Simulation summary

Au_2 on bare Ge(100)-p(2×2) featuring buckled surface dimers, no passivation (lowest flat-lying form) was studied in r²SCAN+rVV10 (remark: may include a change of the surface itself), where its d_min(Au-Au) in the cluster equals 3.26 Å, its distance to the nearest surface Ge atom equals 2.47 Å, its net Bader charge of the cluster equals -0.59 e, its Hirshfeld-partitioned net spin moment on the supported cluster equals 0.0 μ_B and its E_adh (vs. isolated cluster at its as-adsorbed geometry, positive if bound) equals 5.35 eV.

a 5-atom Au cluster on TiN(111) terminated by a complete O layer at the positions of the next N layer (lowest heaped or upright form) was studied in r²SCAN+rVV10 (remark: an idealized termination), where its d_min(Au-Au) in the cluster equals 2.57 Å, its distance to the nearest surface O atom equals 2.08 Å, its net Bader charge of the cluster equals 0.58 e, its Hirshfeld-partitioned net spin moment on the supported cluster equals 0.0 μ_B and its E_adh (vs. isolated cluster at its as-adsorbed geometry, positive if bound) equals 2.51 eV.